DFT results

- bcc W Σ5 (310)[001] symmetrical tilt grain boundary with Sn impurity, on the W site under the strongest compression, 1 solute/0.79 nm²: r2SCAN meta-GGA (remark: this method missed its lab check) segregation energy ΔE_seg from a bulk W substitutional site (negative if bound) 0.00 eV